Simulation summary

When a titanium–hafnium defect pair (Ti_{Al}–Hf_{Al}) in wurtzite AlN (charge 0, spin 1, about C1 symmetry, nucleus: Hf with 4 N at 2.02 to 2.09 Å, part of the defect, 2.91 Å from the atom with the most spin) is calculated with HSE06, the net spin on the atom (in its Voronoi cell) is 0.255 electrons, the net s spin on the atom (in its PAW sphere) is 0.002 electrons, the net p spin on the atom (in its PAW sphere) is 0.013 electrons and the net d spin on the atom (in its PAW sphere) is 0.144 electrons. We ran r²SCAN on HSE06 geometries on a tin–sulfur defect pair (Sn_{Si}–S_{Si}) in diamond cubic Si (charge +1, spin 1/2, about C3v symmetry, nucleus: Si with 4 Si at 2.35 to 2.37 Å, 3.76 Å from the atom with the most spin, mean of 6 alike) (remark: probably depends on the cell's size) and found that its net spin on the atom (in its Voronoi cell) is 0.012 electrons. When vanadium replacing silicon in 4H-CSi in P63mc, No. 186 (4H polytype, charge -1, spin 1, on the quasi-cubic site of Si, about C3v symmetry, nucleus: Si with 4 C at 1.88 to 1.90 Å, 4.39 Å from the atom with the most spin, mean of 3 alike) is calculated with HSE06, the net spin on the atom (in its Voronoi cell) is 0.000 electrons. When a barium–barium defect pair (Ba_{Hf}–Ba_{Hf}) in monoclinic HfO2 in P21/c, No. 14 (charge -1, spin 1/2, about C1 symmetry, nucleus: Hf with 7 O at 2.01 to 2.28 Å, 2.01 Å from the atom with the most spin) is calculated with HSE06 (remark: this charge is never the stable one), the net spin on the atom (in its Voronoi cell) is -0.019 electrons, the net s spin on the atom (in its PAW sphere) is -0.001 electrons, the net p spin on the atom (in its PAW sphere) is -0.001 electrons and the net d spin on the atom (in its PAW sphere) is -0.019 electrons. We ran DD-PBE0 on HSE06 geometries on a phosphorus–gallium defect pair (P_{Si}–Ga_{Si}) in quartz (O2Si) in P3221, No. 154 (charge +1, spin 1/2, about C1 symmetry, nucleus: Ga with 4 O at 1.75 to 1.92 Å, part of the defect, 1.92 Å from the atom with the most spin) (remark: HSE06, which gave the structure, may spread the hole too far) and found that its net spin on the atom (in its Voronoi cell) is -0.007 electrons. When Fe on Ga's site next to Sn on Ga's site in wurtzite GaN in P63mc (charge 0, spin 2, about Cs symmetry, nucleus: Sn with 4 N at 2.00 to 2.07 Å, part of the defect, 3.25 Å from the atom with the most spin) is calculated with DD-PBE0 on HSE06 geometries, the net spin on the atom (in its Voronoi cell) is 0.001 electrons. We ran PBEsol on HSE06 geometries on an yttrium–yttrium defect pair (Y_{Al}–Y_{Al}) in alpha-Al2O3 in R-3c, No. 167 (charge +1, spin 1/2, about C1 symmetry, nucleus: Y with 9 O at 2.03 to 2.88 Å, part of the defect, 2.51 Å from the atom with the most spin) and found that its net spin on the atom (in its Voronoi cell) is -0.002 electrons. We ran PBEsol on HSE06 geometries on a titanium–aluminum defect pair (Ti_{Hf}–Al_{Hf}) in ordered Hf0.5Zr0.5O2 in Pc, No. 7 (polar orthorhombic phase, Hf and Zr in alternate (001) planes, charge -2, spin 1/2, about C1 symmetry, nucleus: Zr with 7 O at 2.05 to 2.24 Å, 3.39 Å from the atom with the most spin) and found that its net spin on the atom (in its Voronoi cell) is 0.013 electrons.